Within HSE06, CsCdAuS2 (#66) is found to have a computed least direct gap of 3.21 eV. Within r2SCAN, KFeH3 (#194) (remark: the magnetic order is undecided) is found to have a magnetic moment of 0.44 μB/atom. LiNdO2 (#14) was studied in HSE06 (remark: 4f levels left out), where its computed band gap equals 5.10 eV. Within r2SCAN, CsLiNpS3 (Cmcm) is found to have a shear modulus of 20.6 GPa and a Young's modulus of 51 GPa.